First-principles data

Compound  Symmetry  System  Theory  Remark  Result
ZrSi3O8  Cmmm, #65  neutral silicon vacancy (V(Si)) (site 2 of 2), periodic cell with 24 atoms  r2SCAN  -  net spin magnetization integrated over the cell 4 μ_B; maximum spin magnetic moment on a single atom 0.655 μ_B
NbSmNaKO5  P4/nmm, #129  neutral potassium vacancy (V(K)), periodic cell with 36 atoms  SCAN+rVV10  -  net spin magnetization integrated over the cell 19 μ_B; maximum spin magnetic moment on a single atom 4.841 μ_B
AlIn4P4Sb  Cm, #8  neutral indium vacancy (V(In)) (site 2 of 4), periodic cell with 30 atoms  LDA  doubtful: the moment doesn't fit the electron count, so bands are partly filled on this k-mesh  net spin magnetization integrated over the cell 0.803 μ_B; maximum spin magnetic moment on a single atom 0.248 μ_B
rutile tin(IV) oxide  P42/mnm, #136  cadmium substitutional on tin (Cd(Sn)), sublattice concentration 1/8  LDA  doubtful: the moment doesn't fit the electron count, so bands are partly filled on this k-mesh  net spin magnetization integrated over the cell 1.267 μ_B; maximum spin magnetic moment on a single atom 0.127 μ_B
Rb4Cl3Br  I4/mmm  Ba substituting for Rb (next to 2 Br and 4 Cl), 1 in 16  r2SCAN+D4  doubtful  net spin magnetization integrated over the cell 0.236 μ_B; maximum spin magnetic moment on a single atom 0.050 μ_B
ZnCsAs  C2/m, #12  silicon substitutional on arsenic (Si(As)), sublattice concentration 1/12  PBEsol  doubtful  net spin magnetization integrated over the cell 0.186 μ_B; maximum spin magnetic moment on a single atom 0.016 μ_B
ZnCd2SeTe2  P3m1, #156  antimony substitutional on tellurium (Sb(Te)) (site 3 of 4), sublattice concentration 1/16  r2SCAN+D3(BJ)-ATM  doubtful: the moment doesn't fit the electron count, so bands are partly filled on this k-mesh  net spin magnetization integrated over the cell 0.556 μ_B; maximum spin magnetic moment on a single atom 0.147 μ_B
NiCrF6  R-3, #148  oxygen substitutional on fluorine (O(F)), sublattice concentration 1/24  r2SCAN  -  net spin magnetization integrated over the cell 1 μ_B; maximum spin magnetic moment on a single atom 1.822 μ_B
ZnCu2GeTe4  I-4, #82  tungsten substitutional on copper (W(Cu)) (site 2 of 2), sublattice concentration 1/8  r2SCAN  doubtful: the moment doesn't fit the electron count, so bands are partly filled on this k-mesh  net spin magnetization integrated over the cell 1.206 μ_B; maximum spin magnetic moment on a single atom 0.870 μ_B
TaLiNa2S4  P-42m, #111  zirconium substitutional on tantalum (Zr(Ta)), sublattice concentration 1/4  SOGGA  -  net spin magnetization integrated over the cell 1 μ_B; maximum spin magnetic moment on a single atom 0.122 μ_B
Cs4HClBr2  P2/m, #10  neutral hydrogen vacancy (V(H)), periodic cell with 32 atoms  LDA  -  net spin magnetization integrated over the cell 1 μ_B; maximum spin magnetic moment on a single atom 0.257 μ_B
Hf3Zr2Se10  -  V substituting for Zr in a sheet, 1 in 4  r2SCAN  doubtful: the moment doesn't fit the electron count, so bands are partly filled on this k-mesh  net spin magnetization integrated over the cell 1.694 μ_B; maximum spin magnetic moment on a single atom 1.845 μ_B
Cd4HgS3Se2  Cm  Cu substituting for Cd (next to 4 Se), 1 in 12  r2SCAN0  doubtful  net spin magnetization integrated over the cell 0.000 μ_B; maximum spin magnetic moment on a single atom 0.000 μ_B
orthorhombic yttrium nickelate  -  chromium substitutional on yttrium (Cr(Y)), sublattice concentration 1/8  vdW-DF2  -  net spin magnetization integrated over the cell 10.62 μ_B; maximum spin magnetic moment on a single atom 2.700 μ_B
Co3CrMg2S8  R-3m, #166  tin substitutional on cobalt (Sn(Co)), sublattice concentration 1/6  PBEsol+SOC  not the ground state  net spin magnetization integrated over the cell 6.998 μ_B; maximum spin magnetic moment on a single atom 2.782 μ_B; maximum magnitude of the site-projected orbital moment 0.021 μ_B
Ga2Ge2O7  P21/c, #14  indium substitutional on germanium (In(Ge)), sublattice concentration 1/8  r2SCAN  -  net spin magnetization integrated over the cell 1 μ_B; maximum spin magnetic moment on a single atom 0.671 μ_B